When an N dangling bond (backed by two Si) near the interface of Si4O5N2 on Si(001) (4.6 Å into the amorphous Si4O5N2 from interface 2, total charge 0, reaction: N-H + H′2 → N-H′ + HH′) is calculated with r²SCAN (remark: one path at one site in one model; the reactants have a lower arrangement; not checked against measurements), the relative energy of the initial configuration (zero: neutral passivated defect alone + gaseous H<sub>2</sub>) is 0.06 eV.

We ran HSE06 on a Si dangling bond (backed by two O and one Si) near the interface of SiO2 on Si(110) (1.4 Å into the amorphous SiO2 from interface 1, total charge 0, reaction: Si-H + H′2 → Si-H′ + HH′) (remark: one path at one site in one model; this method missed its lab check) and found that its relative energy of the initial configuration (zero: neutral passivated defect alone + gaseous H<sub>2</sub>) is 0.52 eV, its transition state (TS) energy with the non-interacting neutral passivated defect and H<sub>2</sub> gas molecule as the reference is 2.51 eV and its final-state energy relative to the isolated neutral passivated site and gas-phase H<sub>2</sub> is 0.09 eV.